DFT results

1. K3Bi2(PO4)3 (C2/c): DFT (r2SCAN) total magnetic moment per atom 0.00 Bohr magnetons per atom